formula & symmetry & system & method & remark & result \\
\hline
a-InGaZnO (In:Ga:Zn = 1:1:2) & - & In atom (bonded to 5 O; 2.81 Å from the defect) at an O vacancy holding two H (charge +2; as one H on metal and a hydroxyl; the missing O was bonded to 1 In, 1 Ga and 2 Zn; nearest metals Zn at 2.0 Å, Zn at 2.0 Å, In at 2.2 Å, Ga at 2.4 Å and Zn at 3.4 Å) & r2SCAN & not checked against measurements; a learned potential made the glass; without the cell's charged background, about 0.2 eV higher per unit of positive charge; with the core hole its sign may differ & initial-state In 1s binding-energy shift (relative to its element's mean in the defect-free film) 0.45 eV; initial-state In 1s binding-energy shift (relative to the same atom without the defect) 0.56 eV \\
tetragonal SrTiO3 & I4/mcm & Pd on Ti's site, net spin 0 μB at charge 0 and 1 μB at charge -1 & r2SCAN & depends on the cell's size; may include a distortion of the host itself; from an extrapolated curve; such barriers missed their lab check, and real ones can be far lower & Marcus capture barrier (electron capture at charge 0) 0.06 eV; Marcus capture barrier (hole capture at charge -1) 0.14 eV \\
gaseous Mo(NtBu)(NMe2) & - & name: (tert-butylimido)(dimethylamido)molybdenum & G0W0@ωB97X-D3(BJ)//ωB97X-D3(BJ) & not checked against measurements & binding energy of occupied level 7 (counted from the highest, with levels of like energy grouped) 9.2 eV; binding energy of occupied level 8 (counted from the highest, with levels of like energy grouped) 9.5 eV; binding energy of occupied level 9 (counted from the highest, with levels of like energy grouped) 9.9 eV; binding energy of occupied level 10 (counted from the highest, with levels of like energy grouped) 11.1 eV; binding energy of occupied level 11 (counted from the highest, with levels of like energy grouped) 11.3 eV; binding energy of occupied level 12 (counted from the highest, with levels of like energy grouped) 12.0 eV \\
the reaction SiH2Cl2* → SiHCl2* + H* on Si-terminated tetragonal WSi2(112) precovered with 4.0 N(CH3)2 per nm² & - & 1.24 nm² cell & optB88-vdW//rev-vdW-DF2 & not checked against measurements & reaction energy (each species adsorbed separately) -0.58 eV \\
Si3N4 on the polar faces of Al0.25Ga0.75N & - & N atom (bonded to 2 Al at 1.83 to 1.99 Å and 2 Ga at 1.90 to 1.91 Å; 4.6 Å from the defect's centre; 1.3 Å into the Al0.25Ga0.75N from the interface at the N face (000-1) of Al0.25Ga0.75N) at an N vacancy (charge +1; 5.8 Å into the Al0.25Ga0.75N from the interface at the N face (000-1) of Al0.25Ga0.75N) in a stack & HSE06 & one small model of the interface & intrinsic-atomic-orbital (IAO) charge of N (ground state) -1.01 e \\
4H-SiC & - & beryllium–magnesium defect pair (BeSi–MgSi), both defect sites at hexagonal (h) Si positions, net magnetization 2 μB in charge state 0 and 1 μB in charge state -1, with charge state -1 in a metastable structure & r2SCAN & the spin is unsure; such values missed their lab check & relaxation energy (charge 0, from the geometry of charge -1) 0.21 eV; Huang Rhys factor (charge 0, from the geometry of charge -1) 2.8; effective phonon energy (charge 0, along the 0/-1 configuration coordinate) 56 meV; relaxation energy (charge -1, from the geometry of charge 0) 0.20 eV; Huang Rhys factor (charge -1, from the geometry of charge 0) 2.7; effective phonon energy (charge -1, along the 0/-1 configuration coordinate) 58 meV \\
SiH$_{4}$* → SiH$_{3}$* + H* on Ni-precovered, Si-terminated NiSi$_{2}$(111) (13.0 Ni/nm²) & - & 1.15 nm² of surface per periodic cell & RPBE//rev-vdW-DF2 & - & activation barrier from the adsorbed reactant 0.12 eV; reverse activation barrier from the separately adsorbed products 0.43 eV; energy of the transition state relative to the gas-phase reactant -0.85 eV \\
an extra Ge atom in amorphous Ru50Ti50 & - & relaxed from the largest voids, mean over sites & RPBE on r2SCAN geometries & not checked against measurements; a learned potential made the glass & solution energy (against bulk Ge) -0.50 eV; solution energy at the easiest hop's saddle (against bulk Ge) 0.48 eV \\